DFT results

Task: estimate the HSE06 result for BaHgS2 (barium mercury sulfide) (Pmc21).
Answer: calculated least direct gap 2.10 eV and calculated band gap with spin-orbit coupling 2.08 eV

Task: estimate the HSE06 result for Cs2PbO3 (Cmcm).
Answer: calculated least direct gap 2.93 eV, calculated band gap with spin-orbit coupling 2.93 eV, density 6.36 g/cm³ and energy above competing phases -38 meV/atom

Q: What does HSE06 give for CsY3Hf2O9 (R-3m)?
A: The calculated least direct gap is 4.28 eV.

Task: estimate the HSE06 result for TlTaO3 (thallium tantalum oxide) (Pm-3m).
Answer: calculated least direct gap 1.45 eV and calculated band gap with spin-orbit coupling 1.31 eV

Q: What does HSE06 give for Sn2(OH)Cl2F3 (P1)?
A: The calculated least direct gap is 4.28 eV.

Task: estimate the HSE06 result for Na3LaAs2 (P-3m1).
Answer: calculated least direct gap 2.04 eV and calculated band gap with spin-orbit coupling 1.42 eV

Q: What does HSE06 give for K3VSe4 (potassium vanadium selenide) (Pnma)?
A: The calculated least direct gap is 2.07 eV and the calculated band gap with spin-orbit coupling is 2.05 eV.

Task: estimate the HSE06 result for TlScO2 (thallium scandium oxide) (R-3m).
Answer: calculated least direct gap 1.73 eV, calculated band gap with spin-orbit coupling 1.30 eV, density 8.01 g/cm³ and energy above competing phases 123 meV/atom

Q: What does HSE06 give for Ti16Ge8O47Te (P1)?
A: The calculated least direct gap is 3.72 eV, the calculated band gap with spin-orbit coupling is 3.70 eV, the density is 2.65 g/cm³ and the energy above competing phases is 65 meV/atom.

Q: What does HSE06 give for silver tantalate (R-3c)?
A: The calculated least direct gap is 3.62 eV, the calculated band gap with spin-orbit coupling is 3.48 eV, the density is 9.20 g/cm³ and the energy above competing phases is 8 meV/atom.
When AgTaO3 (perovskite type) is measured, the density is 9.244 g/cm³ (X-ray cell volume).

Task: estimate the HSE06 result for MgIn2GeSb4 (I-42m).
Answer: calculated least direct gap 0.70 eV

Task: estimate the r²SCAN+U result for Ra2CePtO6 (radium cerium platinum oxide) (Fm-3m).
Answer: calculated least direct gap 1.70 eV